r²SCAN+rVV10 gives ThGdO2N [P3m1, #156] a largest atomic magnetic moment of 6.84 μ_B, a μ0M of 0.00 T and an energy advantage of parallel spin alignment over the best alternative arrangement of -1 meV per magnetic atom.
r²SCAN+rVV10 predicts that Bi2PdRb2 [Cmcm, #63] has a mass per unit volume of 6.37 g/cm3, a decomposition energy ΔEd (compound minus competing phases) of -38 meV/atom and an E_coh per atom of 2.70 eV/atom.